Ta3NbO10 (Pmm2)
functional: HSE06@PBE
calculated band gap: 3.68 eV

Li2Cd2NAs (R3m), at 5 GPa
functional: DFT-PBEsol
calculated band gap: 0.00 eV

4H-copper (P63/mmc), [11-20] axis strained by +1.5%, remaining dimensions unchanged
functional: DFT-PBE
calculated band gap: 0.00 eV
experiment: unstrained Cu (phase not stated): band gap 0 eV (a metal, no gap)

CdZnSn2O6 (R3)
functional: HSE06@PBE
remark: doubtful: the step to a band edge, which was taken from another method's bands, may not hold here
calculated band gap: 2.97 eV

orthorhombic Ga2AlSb3 (Imm2)
functional: PBE0@PBE
calculated band gap: 1.40 eV

C16 Zr2Ni (I4/mcm), biaxial ε_∥ = -1.6%, (001) plane
functional: TPSS
calculated band gap: 0.00 eV
experiment: unstrained Zr2Ni (I4/mcm): band gap 0 eV (a metal, no gap)

monoclinic HfTiO4 (hafnium titanate) (C2/m), biaxial ε_∥ = +1.6%, (001) plane
functional: DFT-PBEsol
calculated band gap: 2.75 eV
experiment: HfTiO4 (orthorhombic, Pbcn): optical gap 3.42 eV (film, as deposited, indirect allowed transition, XPS Hf:Ti 0.48:0.52, optical absorption)

tetragonal Si (elemental silicon) (I4/mmm)
functional: DFT (LDA)
calculated band gap: 0.00 eV
experiment: Si (phase not stated): band gap 1.12 eV (indirect, intrinsic)

Pb3HfZr2S9 (Cmmm), on the lattice of Pb3HfTi2S9
functional: DFT-PBEsol
calculated band gap: 0.37 eV

monoclinic TiV3O8 (P2/m), pressure: 15 GPa
functional: DFT-r2SCAN
calculated band gap: 0.00 eV

trigonal PbZnS2 (P3m1)
functional: DFT-PBEsol
calculated band gap: 0.00 eV

trigonal VTiN2 (P-3m1)
functional: DFT-PBEsol
calculated band gap: 0.00 eV

trigonal GaAl2PAs2 (P3m1), (0001) biaxial strain, ε_∥ = +2.25%, ε_⊥ = 0
functional: GW (G0W0 from PBE)
calculated band gap: 1.37 eV

Ba2La2CdO6 (I4/mmm), on the lattice of Ba2La2MnO6
functional: DFT-PBEsol
calculated band gap: 0.00 eV

triclinic TiSn2GeO8 (P-1)
functional: DFT-HSE06
calculated band gap: 3.59 eV

hexagonal InGaO3 (P63/mmc)
functional: GLLB-SC
calculated band gap: 3.56 eV
experiment: InGaO3 (β-Ga2O3 type, C2/m): band gap 3.3 eV (approximate)

tetragonal Cd2SeS (P-4m2), under uniaxial strain of +1% in the [100] direction
functional: DFT-PBE
calculated band gap: 0.82 eV

rhombohedral Hf2Si3C5 (R3m)
functional: SCAN
calculated band gap: 1.06 eV

orthorhombic HfSiO4 (hafnium(IV) silicate) (Cmmm)
functional: PBE0
calculated band gap: 4.32 eV
experiment: HfSiO4 (amorphous): band gap 6.0 eV

rhombohedral Al2PAs (R3m), (0001) biaxial strain, ε_∥ = +1%, ε_⊥ = 0
functional: GW (G0W0 from PBE)
calculated band gap: 2.12 eV

wurtzite cadmium(II) selenide (P63mc)
functional: GW (G0W0 from PBE)
calculated band gap: 1.22 eV
experiment: band gap 1.7 eV (bulk)

cubic TiSiO4 (titanium orthosilicate) (F-43m), pressure: 4 GPa
functional: GW (G0W0 from PBE)
calculated band gap: 7.22 eV

BaSrTi2S6 (P4/mmm)
functional: DFT-PBEsol
calculated band gap: 0.00 eV

PbHg5Se6 (P3m1), on the lattice of PbCd5Se6
functional: DFT-PBE
calculated band gap: 0.00 eV